Calculated properties

We ran r²SCAN on HSE06 geometries on a Mn_Mg center in periclase (MgO) (charge +1, spin 2, about D4h symmetry, nucleus: Mg with 6 O at 2.07 to 2.12 Å, 2.99 Å from the atom with the most spin, mean of 4 alike) (remark: the isotropic part lacks core polarization) and found that its isotropic hyperfine constant a(²⁵Mg) is -0.35 MHz and its anisotropic ²⁵Mg hyperfine coupling constant b (A∥ = a + 2b) is -0.18 MHz.